α-cristobalite SiO₂(101) surface with 4.9 single silanol groups per nm², N atom (in C2H6NSi; bonded to 2 C and Si; accepting an H bond from O) of the adsorbed product of the step O-SiH(NMe2)2* → O-SiH(NMeCH2)* + HNMe2 (earlier: SiH(NMe2)3 binds at O-H and loses NMe2 as HNMe2), coverage = 0.61/nm2 | PBEsol ΔSCF on r2SCAN+rVV10 geometries (remark: its lab check passed, but had no case like this; the product may have lower forms) | N 1s core ionization energy (relative to the vacuum level of the surface with no adsorbate, calibrated using one experimental peak): 404.61 eV
NH₂/NH-terminated β-Si₃N₄(0001) with 6.0 NH₂ nm⁻² and 6.0 NH nm⁻², surface N atom (bonded to 2 H and Si, and to Al of the adsorbate; donating 2 H bonds to N; level with the adsorbate-free surface's top heavy atom) beside intact adsorbed AlMeCl2, coverage = 0.67/nm2 | HSE06 ΔSCF on r2SCAN+rVV10 geometries (remark: its lab check passed, but had no case like this) | N 1s core ionization energy (relative to the vacuum level of the surface with no adsorbate, calibrated using one experimental peak): 402.97 eV | N 1s binding energy shift relative to the substrate peak: 2.53 eV
hydroxylated monoclinic HfO2(-111), with 2.3 terminal OH and 2.3 bridging OH per nm², N atom (bonded to H, N and C; donating an H bond to O) of intact adsorbed benzotriazole, coverage 0.76 per nm² | HSE06 ΔSCF on r2SCAN+rVV10 geometries (remark: its lab check passed, but had no case like this) | N 1s core ionization energy (relative to the vacuum level of the surface with no adsorbate, calibrated using one experimental peak): 405.94 eV
Mo(110), with half a layer of O in threefold hollows (2×1), N atom (bonded to 2 C, and to 2 Mo of the surface) of intact adsorbed pyridine, coverage 0.89 per nm² | PBEsol ΔSCF on r2SCAN+rVV10 geometries (remark: its lab check passed, but had no case like this) | N 1s XPS peak position on a Fermi-referenced binding-energy scale calibrated with one measured line: 399.38 eV
bare Ru(0001), N atom (in C6H18HfN3; bonded to 2 C and Hf) of the adsorbed product of the step Hf(NMe2)4 → Hf(NMe2)3* + NMe2*, coverage 0.99 per nm² | PBEsol ΔSCF on r2SCAN+rVV10 geometries (remark: its lab check passed, but had no case like this; the product may have lower forms; the hole is probably overscreened in this small cell) | N 1s XPS peak position on a Fermi-referenced binding-energy scale calibrated with one measured line: 398.15 eV
bare TiN (100) substrate, surface N atom (bonded to 5 Ti, and to Hf of the adsorbate; 0.1 Å above the adsorbate-free surface's top heavy atom) beside intact adsorbed HfCl4, coverage = 0.86/nm2 | PBEsol ΔSCF on r2SCAN+rVV10 geometries (remark: its lab check passed, but had no case like this) | N 1s XPS peak position on a Fermi-referenced binding-energy scale calibrated with one measured line: 397.89 eV | N 1s binding energy shift relative to the substrate peak: 0.46 eV